First-principles data

Within r2SCAN+U, BiNiO$_{6}$Rh in #102 is found to have a Rh–O nearest-neighbor distance of 1.93 angstrom, a Ni–O nearest-neighbor distance of 2.01 angstrom and a Bi–O nearest-neighbor distance of 2.10 angstrom.
Within DFT-r2SCAN, O$_{9}$S$_{2}$Sb$_{2}$ in #92 is found to have a valence-band separation E$_{v1}$ − E$_{v2}$ of 0.00 eV.
CuLa$_{3}$S$_{7}$Sn in #173 was studied in DFT-r2SCAN, where its G equals 27.3 GPa, its tensile modulus equals 70.7 GPa, its ν equals 0.30, its mass density equals 4.82 g/cm3, its hydrostatic bulk modulus equals 55.8 GPa and its elastic anisotropy (universal index) equals 1.3. Measurements on CuLa3S7Sn (P63) find a density of 4.922 g/cm³ (hexagonal, calculated from X-ray cell).
C10H8N2 in P21/c was studied in r2SCAN+rVV10, where its CB effective mass m$_{e}$* at 16° from the a* direction equals 2.6 m_0, its electron effective mass m$_{e}$* at 16° from c equals 5.7 m_0 and its electron effective mass along b equals 8.5 m_0.
AuInLa in #62 was studied in DFT-r2SCAN, where its R(450 nm) equals 43 %, its R(550 nm) equals 55 %, its R(633 nm) equals 56 % and its R(650 nm) equals 55 %.
Au$_{2}$Ba$_{5}$O$_{2}$ in #12 was studied in r2SCAN+rVV10, where its unscreened plasma energy of the conduction electrons equals 1.92 eV, its minimum unscreened plasma energy over polarizations equals 1.83 eV, its negative of the ratio of the real to the imaginary part of the permittivity at 633 nm equals 0.51, its solar absorptance at zero transmittance equals 55 %, its fraction of daylight transmitted by a 10-nm-thick film equals 72 % and its width of the hyperbolic frequency range equals 0.00 eV.
Na2ICl in R-3m was studied in r2SCAN+rVV10 shifted to the HSE06 gap, where its direct absorption onset at α = 1 μm⁻¹ equals 4.56 eV, its computed excess of the optical onset over the energy gap equals 0.30 eV, its direct absorption onset at α = 10 μm⁻¹ equals 6.43 eV, its linear absorption coefficient (direct transitions, 589 nm) equals 0.00 per μm and its ideal solar cell efficiency for a 0.5 μm thick absorber with direct absorption only equals 0.0 %.
AuGa$_{2}$LaRh in #129 was studied in DFT-r2SCAN, where its average Bader charge of La equals 1.63 e, its average Bader charge of Rh equals -1.15 e, its average Bader charge of Au equals -0.89 e and its average Bader charge of Ga equals 0.21 e.
Within DFT-r2SCAN, PdRhZr in #8 is found to have an unscreened plasma energy of the conduction electrons of 3.94 eV, a minimum unscreened plasma energy over polarizations of 3.46 eV, a lowest plasmon energy ħω_pl of 10.28 eV, a solar absorptance at zero transmittance of 45 %, a fraction of daylight transmitted by a 10-nm-thick film of 20 % and a width of the hyperbolic frequency range of 0.00 eV.
Within DFT-r2SCAN, RhZn3 in P63/mmc is found to have an average Bader charge of Rh of -0.71 e and an average Bader charge of Zn of 0.24 e.
Within DFT-r2SCAN, Ag$_{6}$GaSn in #123 is found to have a bulk elastic modulus of 92 GPa.
Within r2SCAN+rVV10, La4BiTeSe2 in P2/m is found to have a position of the reflectivity dip of 720 nm and a reflectance at the dip of 19 %.
Within DFT-r2SCAN, Cr$_{2}$Ge$_{2}$La$_{2}$N in #12 is found to have a La 5d projected DOS at the Fermi level (states/eV per La atom) of 0.19, a La 4f projected DOS at the Fermi level (states/eV per La atom) of 0.042, a Cr 3d projected DOS at the Fermi level (states/eV per Cr atom) of 0.41, a Ge 4s projected DOS at the Fermi level (states/eV per Ge atom) of 0.012, a Ge 4p projected DOS at the Fermi level (states/eV per Ge atom) of 0.16 and a N 2p projected DOS at the Fermi level (states/eV per N atom) of 0.073.
CaInNY$_{2}$ in #123 was studied in DFT-r2SCAN, where its yttrium 4d occupation number per atom equals 1.8, its Y 4d-band center vs. E$_{F}$ (occupied states) equals -2.04 eV, its indium 5s occupation number per atom equals 1.2, its In 5s-band center vs. E$_{F}$ (occupied states) equals -5.43 eV, its indium 5p occupation number per atom equals 3.0 and its In 5p-band center vs. E$_{F}$ (occupied states) equals -1.19 eV.
Within r2SCAN+U, Al$_{19}$CrO$_{30}$ in #1 is found to have a heat of formation of -3.34 eV atom⁻¹.
Within DFT-r2SCAN, La6PdGe2 in P-62m is found to have a germanium 4s occupation number per atom of 1.4, a Ge 4s-band center vs. E$_{F}$ (occupied states) of -7.95 eV, a germanium 4p occupation number per atom of 2.9 and a Ge 4p-band center vs. E$_{F}$ (occupied states) of -1.83 eV.
Within r2SCAN+rVV10, Pd$_{2}$RhTe$_{6}$ in #12 is found to have a Rh–Te nearest-neighbor distance of 2.66 angstrom and a Pd–Te nearest-neighbor distance of 2.69 angstrom.
Mo$_{13}$V$_{2}$ in #2 was studied in DFT-r2SCAN (remark: metallic, and in good metals electrons carry most of the heat), where its Pugh ratio (K/G) equals 2.22, its longitudinal speed of sound equals 6.57 km/s, its transverse sound velocity equals 3.49 km/s, its v$_{m}$ equals 3.90 km/s, its characteristic Debye temperature Θ equals 467 K and its theoretical minimum κ$_{L}$ equals 1.2 W/(m·K).
Within DFT-r2SCAN, MgSe$_{2}$Zn in #156 is found to have a hydrostatic pressure coefficient of the energy gap of 47.1 meV/GPa, a computed volume deformation potential of the band gap a$_{V}$ of -2.45 eV, a computed dE_g^dir/d ln V of -2.45 eV and a hydrostatic bulk modulus of 52.0 GPa.
Within DFT-r2SCAN, AsBi$_{2}$Pd$_{8}$ in #123 is found to have a G of 26.5 GPa, a tensile modulus of 74.9 GPa, a ν of 0.41, a mass density of 11.9 g/cm3, a hydrostatic bulk modulus of 142 GPa and an elastic anisotropy (universal index) of 0.39.
GeS$_{4}$Th$_{5}$ in #71 was studied in DFT-r2SCAN, where its Th–S nearest-neighbor distance equals 2.86 angstrom and its Th–Ge nearest-neighbor distance equals 2.90 angstrom.
Within DFT-r2SCAN, EuNNi in #131 is found to have a cell volume per atom of 15.6 A^3/atom.
ScAg6Zn8 in R-3 was studied in DFT-r2SCAN, where its small-sphere absorption in water over the 400–700 nm range equals 13 μm²/μm³ and its small-sphere absorption in water over the 700–1350 nm range equals 2.6 μm²/μm³.
Within r2SCAN+rVV10, BF$_{4}$H$_{3}$O in #2 is found to have an average electron effective mass of 0.61 m_0.